DFT results

At the HSE06 hybrid DFT level, an Ag_Pt center in Ir₂Pt (P3̄m1) (1 out of 9) shows an energy of substitution of 0.84 eV.
According to PET-OMat-S (machine-learned potential), a Ni_Ag center (site 3 of 4) in Ag₂Cu₃In (P3m1) (1 out of 16) has an energy of substitution of 0.52 eV.